- GaN/In0.25Al0.75N on GaN(10−10): HSE06 + SOC calculated energy gap of GaN 3.22 eV